Computed values

| Formula | System | Method | Remark | Result |
|---|---|---|---|---|
| AlN(10-10), with one NH2 on each top Al and one H on each top N | reaction N-H* + SiH(NMe2)3 → N-SiH(NMe2)2* + HNMe2 (first ligand exchange), 0.93 nm² cell | r²SCAN+rVV10 | not checked against measurements; other bonds change too | reaction energy (from the separated reactants to the separated products) -0.34 eV; reaction energy (from the separated reactants to the adsorbed products, before desorption) -0.76 eV; desorption energy of the gaseous product 0.43 eV |
| Ir(CH2CHCHCH2)* + O* → Ir(CH2CHCCH2)* + OH* step on the (211) surface of Ir | - | optB88-vdW//rev-vdW-DF2 | this method puts whole depositions too far uphill | reaction energy (each species adsorbed separately) 0.46 eV |
| reaction Ru(cymene)(tmm)* + O* → Ru(CH2C(CH)CH2)(cymene)* + OH* on Ru(0001) | cymene: p-cymene, tmm: trimethylenemethane | RPBE//rev-vdW-DF2 | this method puts whole depositions too far uphill | reaction energy (each species adsorbed separately) -2.21 eV |
| a-SiO2 (4.1 OH/nm²) | reaction O-H* + MoO2Cl2 → O-MoO2Cl* + HCl at a full inhibitor layer of butanoic acid (bound by nPrCOOH + OH* → C4H7O2* + H2O; 3.4 per nm²), 1.45 nm² cell | optB88-vdW//r²SCAN+rVV10 | not checked against measurements; one patch of a glass that a learned potential made; the slab has a lower form | reaction energy (from the separated reactants to the adsorbed products) 0.61 eV |
| the reaction Mo(Cp)* + O* → Mo(cyclo[CCHCHCHCH])* + OH* on Mo(110) | - | r²SCAN+rVV10//rev-vdW-DF2 | this method puts whole depositions too far uphill | reaction energy (each species adsorbed separately) 0.82 eV |
| reaction Al(CH3CH(CH2)CH3)3* → Al(CH3CH(CH2)CH3)2* + CH3CH(CH2)CH3* on Al-terminated θ-CuAl2(001) | - | r²SCAN+rVV10//rev-vdW-DF2 | this method puts whole depositions too far uphill | reaction energy (each species adsorbed separately) -0.08 eV |
| a-HfO2 (6.7 OH/nm²) | reaction HfCl4 → HfCl3* + Cl* at a full inhibitor layer of (dimethylamino)trimethylsilane (bound by SiMe3(NMe2) + H* → SiC3H9* + C2H7N; 2.5 per nm²), 1.19 nm² cell | ωB97M-V//r²SCAN+rVV10 | not checked against measurements; one patch of a glass that a learned potential made | reaction energy (from the separated reactants to the adsorbed products) -1.79 eV |
| cyclo[CH(SiH3)CHCHCHCH]* dissociation to cyclo[CH(SiH2)CHCHCHCH]* + H* over the Sc/Si-terminated (010) surface of ScSi (indexed with c < a < b) | - | rev-vdW-DF2 | not checked against measurements; the program warned about an electronic state | reaction energy (each species adsorbed separately) -0.13 eV |
| bond scission of adsorbed SiSiSi that gives Si2* and Si* on rhodium (111) | - | r²SCAN+rVV10//rev-vdW-DF2 | not checked against measurements; an adsorbate's atoms are at most weakly bonded to each other; the slab's lower magnetic state isn't used | reaction energy (each species adsorbed separately) -0.15 eV |
| bare W(110) | reaction Ru(tmm)(CO)3 → Ru(tmm)(CO)3* (between the inhibitors; Ru(tmm)(CO)3 = tricarbonyl(trimethylenemethane)ruthenium) at a full inhibitor layer of ethanol (bound by EtOH → C2H5O* + ½ H2; 6.7 per nm²), less one molecule per cell,, 1.48 nm² cell | r²SCAN+rVV10 | not checked against measurements; the inhibitors move aside, over an unknown barrier; the reference layer relaxed to a lower form | reaction energy (from the separated reactants to the adsorbed products) -2.22 eV |
| dissociation of adsorbed Al(CH3CH(CH2)CH3)3Cl into adsorbed Al(CH3CH(CH2)CH3)3 and Cl on Al-terminated Al3Ti(110) | - | RPBE//rev-vdW-DF2 | this method puts whole depositions too far uphill | reaction energy (each species adsorbed separately) 0.31 eV |
| the reaction Hf(CH3NCH2)* → Hf* + CH3NCH2* on Hf/N-terminated HfN(100) | - | r²SCAN+rVV10//rev-vdW-DF2 | this method puts whole depositions too far uphill; the program warned about an electronic state | reaction energy (each species adsorbed separately) 1.04 eV |
| HCl(a) → Cl(a) + H(a) step on a hexagonal MoSi2(10-11) slab terminated by Si | - | r²SCAN+rVV10//rev-vdW-DF2 | not checked against measurements | reaction energy (each species adsorbed separately) -1.76 eV |
| the reaction cyclo[CH2CH2CH2CH2CHCH]* → cyclo[CH2CH2CH2CHCHCH]* + H* on N/Ti-terminated TiN(100) | - | optB88-vdW//rev-vdW-DF2 | not checked against measurements | reaction energy (each species adsorbed separately) 0.50 eV |
| reaction CHNH* → CH* + NH* on Al-terminated γ-TiAl(110) | - | r²SCAN+rVV10//rev-vdW-DF2 | not checked against measurements; the slab's lower magnetic state isn't used | reaction energy (each species adsorbed separately) -1.47 eV |
| the reaction Al(acac)Cl2* → Al(acac)Cl* + Cl* on Al/Rh-terminated RhAl(110) | acac: acetylacetonate | rev-vdW-DF2 | this method puts whole depositions too far uphill | reaction energy (each species adsorbed separately) -0.26 eV |
| otherwise H-covered Si(001)-2×1, with its top two layers of Ge | reaction Cl* + H* → HCl(g) (recombinative desorption) at the two atoms of one dimer (Ge-Cl and Ge-H), 2.36 nm² cell | HSE06-D3(BJ)//r²SCAN+rVV10 with a ωB97M-V cluster correction | not checked against measurements | reaction energy (to the separated products) 2.16 eV; reaction energy (to the adsorbed products, before desorption) 1.84 eV; desorption energy of the gaseous product 0.32 eV |
| CCHCHCHCHO* + O* → CCHCHCHCO* + OH* step on the (111) surface of Ni | - | RPBE//rev-vdW-DF2 | not checked against measurements | reaction energy (each species adsorbed separately) -0.12 eV |
| SiCl2F2(ads) → SiClF2(ads) + Cl(ads) on NiSi(111) with mixed Ni/Si termination | - | rev-vdW-DF2 | not checked against measurements | reaction energy (each species adsorbed separately) -1.37 eV |
| O-covered Re(0001) (1.0 O atoms per nm² on the terrace) | etch step *ReO + *O → ReO2(g) (the Re is an adatom, and takes O from the terrace), 1.05 nm² cell | rev-vdW-DF2//r²SCAN+rVV10 | not checked against measurements; the open-shell product is less sure | reaction energy (to the separated products) 5.61 eV; desorption energy of the gaseous product 5.31 eV; desorption energy of the gaseous product (from its lowest adsorbed form found) 5.81 eV |
| reaction Si(CH3)(OCH(CH2N(CH3)2)(CH3))* → SiOCH(CH2N(CH3)2)(CH3)* + CH3* on Cu(111) | - | rev-vdW-DF2 | not checked against measurements | reaction energy (each species adsorbed separately) 1.07 eV |
| clean GaN(11-20) | reaction Mg(C5H5)2(g) → MgC5H5* + C5H5* (dissociative adsorption; MgC5H5 goes to the Ga atom and C5H5 to the N atom) at two top atoms that surface each other across a trough (bare Ga and bare N), 1.14 nm² cell | ωB97M-V//r²SCAN+rVV10 | not checked against measurements; one fragment hasn't reached its own site | reaction energy (from the separated reactants to the product) -0.78 eV |
| the reaction iPr-amd* → CH3CH(CH3)NC(CH3)NC(CH3)CH3* + H* on Al/Ni-terminated NiAl(110) | iPr-amd: N,N'-diisopropylacetamidinate | rev-vdW-DF2 | not checked against measurements | reaction energy (each species adsorbed separately) 0.50 eV |
| low-k organosilicate glass (SiCOH) with a 2:3 CH3:Si ratio (Si27C18O45H54 supercell) | reaction Si-O + HCl → Si-Cl + H-O of one molecule with one Si-O bond, at one 1.63 Å bond picked for a low transition state, with the attacked Si bonded to 3 O and 1 C, and the leaving O to 2 Si at an angle of 140° to the bond | r²SCAN on r²SCAN+rVV10 geometries | the same calculation in r2SCAN+rVV10 missed its lab check on reaction energies; the glass is a bond-switching model | reaction energy (from the free gas and the empty glass, negative if favourable) -0.02 eV |